Calculated properties

- orthorhombic HfSiO$_4$ (Cmmm), P = 6 GPa: GW (G₀W₀@PBE) computed minimum direct energy gap 3.804 eV
- SnGe2Te3 (P1): GGA-PBEsol lattice constant a 4.255 Å, lattice parameter b 6.089 Å, length of lattice vector c 7.383 Å, ρ 6.479 g/cm^3, average distance from each atom to its closest neighbor 2.862 Å
- tetragonal MnFeNi$_6$ (P4/mmm): PET-OMat-S (machine-learned potential) (remark: without LO-TO splitting) highest-frequency Γ mode without LO–TO splitting 286 1/cm
- cubic CuS (F$\bar{4}$3m): GGA-PBE C$_{44}$ 25.57 GPa, Poisson's ratio (Voigt–Reuss–Hill average) 0.404, aggregate compressional wave velocity V$_P$ 4.877 km/s, transverse acoustic velocity v$_T$ in polycrystalline form 1.961 km/s, Θ$_D$ (elastic) 252.7 K
- hexagonal Ag2O (P-3m1): PBE+D4 total DOS at the Fermi energy 0.674 states/eV per atom, average v$_F$ 3.665 10⁵ m/s
- monoclinic Co$_3$NiSi$_8$ (C2/m), +1% biaxial strain parallel to (001), zero out-of-plane strain: GGA-PBEsol average distance from each atom to its closest neighbor 2.308 Å, minimum first-shell coordination distance d$_{min}$ of Ni 2.337 Å, largest Ni–ligand distance in the first coordination shell 2.347 Å
- rhombohedral Hf$_2$Zr$_3$N$_5$ (R$\bar{3}$m), (0001) biaxial strain, ε = -1.5%: GGA-PBE lattice constant a 3.184 Å, length of lattice vector c 40.11 Å, ρ 9.909 g/cm^3, average distance from each atom to its closest neighbor 2.259 Å, minimum first-shell coordination distance d$_{min}$ of Zr 2.276 Å, largest Zr–ligand distance in the first coordination shell 2.309 Å
- trigonal GeSn$_3$S$_7$Se (P3m1): r²SCAN+rVV10 computed E$_g$ 0.58 eV
- trigonal CuBr$_2$ (P$\bar{3}$m1): vdW-DF2 (remark: without LO-TO splitting) highest-frequency Γ mode without LO–TO splitting 140 1/cm
- tetragonal SnPbS$_2$ (P4/mmm), sheared by +4.5% between the [110] and [001] axes: MACE-MPA-0 (machine-learned potential) lowest zone-center optical phonon frequency (negative if imaginary) -106.1 1/cm
- ilmenite-type LiAsO3 (R-3): GGA-PBE hole effective mass (harmonic mean over directions) 2.967 m0
- cubic CoGe (Pm$\bar{3}$m): LDA density of states within about 0.2 eV of the Fermi energy 0.990 states/eV per atom, average v$_F$ 2.889 10⁵ m/s, spin polarization ratio near the Fermi energy -45.28 %, maximum site-projected spin moment 0.491 μ_B